- monoclinic BaAg$_{2}$SnSe$_{4}$ [No. 3]: BLYP (remark: doubtful: it includes the strain energy of another functional's geometry) energy relative to the I-42m ordering 104.7 meV/atom
- monoclinic AgHg$_{2}$InSe$_{4}$ [No. 5]: DFT (LDA) (remark: doubtful: it includes the strain energy of another functional's geometry) energy relative to the I-42m ordering 1.993 meV/atom